We ran r²SCAN ΔSCF on Y on Hf's site next to interstitial H in monoclinic HfO2 (space group P21/c) (charge 0, atom: Hf with 7 O at 2.08 to 2.18 Å and 1 H at 2.34 Å, 2.3 Å from the defect) (remark: such values missed their lab check, which had only other elements; the frozen core may make Hf's shifts 10 to 20% too large) and found that its binding-energy shift of the Hf 4f photoemission peak from its position in the defect-free material is 0.19 eV, its initial-state Hf 4f binding-energy shift with respect to the pristine crystal is 0.18 eV and its final-state relaxation contribution to the Hf 4f BE shift from the perfect-lattice value is 0.01 eV. We ran r²SCAN ΔSCF on HSE06 geometries on a Hf atom (bonded to 6 O at 1.92 to 2.23 Å; 3.0 Å from the defect's centre; 5.9 Å into the amorphous HfO2 from the interface) at interstitial H (charge +1; 4.7 Å into the amorphous HfO2 from the interface) in a stack of amorphous Al2O3 capped with amorphous HfO2 (remark: atoms' shifts narrowly missed their lab check; one small model of the interface; the frozen core made Hf's shifts 21% too large in test molecules) and found that its Hf 4f core-electron binding energy shift (ΔCEBE), zeroed at the interior average of the amorphous HfO2 film without the defect is -0.16 eV. When a Hf atom (bonded to 8 O at 2.04 to 2.57 Å; 3.4 Å into the amorphous HfO2 from the interface) in a stack of amorphous InGa3Zn2O8 capped with amorphous HfO2 is calculated with HSE06 ΔSCF (remark: atoms' shifts narrowly missed their lab check; one small model of the interface; the frozen core made Hf's shifts 21% too large in test molecules), the ΔBE(Hf 4f) vs. the amorphous HfO2 interior mean is 0.15 eV. When an interstitial N atom (N_{i}) in ordered Hf0.5Zr0.5O2 (space group Pc, #7) (polar orthorhombic phase, Hf and Zr in alternate (001) planes, charge -1, on the O site with 2 Zr at 2.04 to 2.16 Å and 1 Hf at 2.13 Å, atom: Hf with 7 O at 2.04 to 2.87 Å and 1 N at 2.15 Å, 2.2 Å from the defect) is calculated with r²SCAN ΔSCF (remark: such values missed their lab check, which had only other elements; the frozen core may make Hf's shifts 10 to 20% too large), the binding-energy shift of the Hf 4f photoemission peak from its position in the defect-free material is -0.40 eV, the initial-state Hf 4f binding-energy shift with respect to the pristine crystal is -0.31 eV and the final-state relaxation contribution to the Hf 4f BE shift from the perfect-lattice value is -0.09 eV.